DFT results

At the PBEsol at r2SCAN's lattice level, C on O's site next to Sc on Hf's site in HfZrO4 (space group Pc) (polar orthorhombic phase, Hf and Zr in alternate (001) planes, charge +1, at a 3-fold site of O, C1 symmetry, local vibrational mode: the only one, mainly a stretch of O-C) (remark: its lab check passed, but had no case like this; the structure may be metastable in r2SCAN; the ground state's spin is unsure) shows a vibrational wavenumber in the harmonic approximation using a cell with 96 sites and a single k point of 982 cm⁻¹.
According to HISS, a substitutional Sc impurity at the Ti site in anatase (titanium(IV) oxide) (M_tot = 0 μ_B at q = +1, M_tot = 1 μ_B at q = 0) (remark: the same atoms are lower as another defect; the spin is unsure; may be a broken-symmetry spin state; the host also self-traps holes; such values missed their lab check) has a vertical absorption energy for exciting a valence band electron to the defect at charge +1 of 2.92 eV.
At the DFT-HSE06 level, a substitutional I impurity at the P site in Ga₃AlP₄ (space group P4̄3m) (ordered alloy) shows an I–Al nearest-neighbour bond length for charge +2 of 2.72 Å, an I dopant offset from the lattice site at q = +2 of 0.01 Å, an I–Al nearest-neighbour bond length for charge +1 of 2.69 Å, an I dopant offset from the lattice site at q = +1 of 0.00 Å, an I–Al nearest-neighbour bond length for charge 0 of 2.67 Å and an I dopant offset from the lattice site at q = 0 of 0.10 Å.
At the PBEsol ΔSCF on r2SCAN+rVV10 geometries level, a C atom (in a molecule with no bond to the surface; bonded to 3 H and N; one of 2 alike) of intact adsorbed Me2NNH2 on α-cristobalite SiO₂ (101) with silanol number αOH = 4.9 nm⁻² (single silanols) (adsorbate coverage of 0.61 per nm²) (remark: not checked against measurements) shows a core-level C 1s binding-energy shift (relative to C bonded to 3 H and N in gaseous Me2NNH2, a mean over 2 such atoms) of 0.52 eV.